Calculated properties

crystal & case & functional & remark & bond length Rh-H [Å] & shortest bond length Rh-Rh [Å] & longest bond length Rh-Rh [Å] & bond length Rh-C (to the adsorbate) [Å] \\
\hline
bare Rh(111) slab & surface Rh atom (bonded to H and 9 Rh, and to C of the adsorbate; 0.1 Å above the adsorbate-free surface's top heavy atom) beside the adsorbed product of the step OMe* → O* + CH3* (earlier: OMe is adsorbed alone), θ = 1.01 nm⁻² & r2SCAN+rVV10 & the product may have lower forms & 1.93 & 2.64 & 2.78 & 2.36 \\